Computed values

At the DFT-PBE level, a neutral V_Bi center in In2SbBi in No. 160 (+0.8% biaxial strain in the (0001) plane (cubic {111}), 28-atom supercell, referenced to the pure elements) (remark: doubtful: it includes the strain energy of another functional's geometry) shows an E_f of 1.19 eV.
At the revTPSS level, Mg3Zn3Te5Se in No. 157 (remark: doubtful: it includes the strain energy of another functional's geometry) shows a formation enthalpy of -0.65 eV per atom.
According to DFT-PBE, a Sb_Ge center (4-fold site) in Ge3C in No. 12 (with 3.33% antimony) has a D(E) averaged from about 0.4 eV below to about 0.4 eV above EF of 0.131 states/eV per atom.
At the DFT-PBE level, the NbAs (100) surface in No. 109 (film thickness 6.9 Å) shows a work function Φ of 4.55 eV.
According to PET-OMat-S (machine-learned potential), CdSiCTe in No. 160 has a polycrystalline shear modulus in the Voigt-Reuss-Hill approximation of 16.55 GPa, an E_VRH of 44.16 GPa, an elastic modulus C11 of 86.93 GPa, an elastic modulus C12 of 49.42 GPa, an elastic modulus C13 of 13.41 GPa and an elastic modulus C33 of 80.43 GPa.
At the DFT-PBEsol level, the (010) surface of CoTe2 in Pnnm (15.5 Å film) shows a D(E) averaged from about 0.2 eV below to about 0.2 eV above EF of 0.509 states/eV per atom.
According to DFT-PBEsol, a neutral V_Ge center (next to 4 Ge) in ordered Sn0.25Ge0.75 in No. 186 (supercell of 32 atoms) has a computed HOMO-LUMO gap of 0.000 eV.
At the DFT-r2SCAN level, a Bi_Si center (site 4 of 4) in Ti3PdSi4 in No. 6 (with 25% bismuth) shows a cell length a of 5.284 Å, a lattice parameter b of 3.687 Å, a cell length c of 7.046 Å, a ⟨d⟩ from the doped site to its 9 NNs of 2.936 Å and a change in average atomic volume of 14.09 %.
At the DFT-r2SCAN level, an isolated sheet of LiSbO2 in No. 99 (1L nanosheet) shows an average electron effective mass of 0.34 m₀.
According to DFT-PBEsol, ZrTiSiGe in No. 11 has an atomic volume of 16.5 Å³ per atom.
At the PBEsol+D3(BJ) level, the 2H Cu3Al martensite (100) surface (film thickness 8.5 Å) shows a work function Φ of 4.86 eV.
At the DFT-PBEsol level, the ordered Mg0.25Zn0.75O (010) surface in No. 8 (film thickness 6.5 Å) shows a surface energy of 1.14 J/m^2.
At the optB86b-vdW level, the Si2CGe (11-20) surface in No. 156 (film thickness 5.3 Å) shows a work function Φ of 5.25 eV.
According to DFT-PBEsol, Sn4GeCSi10 in No. 8 has an average nearest-neighbor distance around Ge (CN = 4) of 2.430 Å and an average nearest-neighbor distance around C (CN = 4) of 2.117 Å.
According to DFT-HSE06, P substituting for S in MoSSe in P-6m2 (25% P) has a computed HOMO-LUMO gap of 0.000 eV.
At the DFT-PBEsol level, the (110) surface of AgCoAl in I4mm (8.2 Å film) shows a D(E) averaged from about 0.2 eV below to about 0.2 eV above EF of 0.820 states/eV per atom.